When the potassium copper indium chloride KCuInCl6 (space group No. 5) is calculated with r²SCAN+U+rVV10, the formation energy is -1.36 eV/atom.

We ran r2SCAN meta-GGA on Au8Zn2Al3 intermetallic (space group No. 65) and found that its formation energy is -0.24 eV/atom.

We ran r2SCAN meta-GGA on Cs4CaF5 (space group I4/m) and found that its formation energy is -2.97 eV/atom.

We ran r2SCAN meta-GGA on Y3NiIn5 intermetallic (space group No. 189) and found that its formation energy is -0.60 eV/atom.

We ran r2SCAN meta-GGA on the lanthanum gallium tin sulfide LaGa3SnS7 (space group No. 14) and found that its formation energy is -1.13 eV/atom.

We ran r2SCAN meta-GGA on SrCaCuAu (space group Amm2) and found that its formation energy is -0.45 eV/atom.

We ran r2SCAN meta-GGA on La2Mg4NiAu (space group Amm2) and found that its formation energy is -0.37 eV/atom.

When SrPd3Sn (space group Imma) is calculated with r2SCAN meta-GGA, the formation energy is -0.60 eV/atom.